formula  symmetry  system  functional  remark  result
Sr2HfMnO6  P4/mmm  at 20 GPa  DFT-PBEsol  not the ground state  lattice constant a 3.865 Å; lattice constant c 7.567 Å; density 7.413 g/cm³; mean distance to the nearest neighbour 2.027 Å; shortest distance from Mn to its first shell of neighbours 1.784 Å; longest distance from Mn to its first shell of neighbours 1.933 Å
AlMg  P2/m, No. 10  [001] axis strained uniaxially by +0.5%  DFT-PBEsol  -  lattice constant a 5.105 Å; lattice constant b 2.979 Å; lattice constant c 7.725 Å; density 2.204 g/cm³; mean distance to the nearest neighbour 2.898 Å; shortest distance from Mg to its first shell of neighbours 2.923 Å